First-principles data

compound & symmetry & functional & elastic shear modulus [GPa] & E [GPa] \\
\hline
Ge2 Mg1 Nd2 & P4/mbm, No. 127 & DFT-r2SCAN & 52 & 125 \\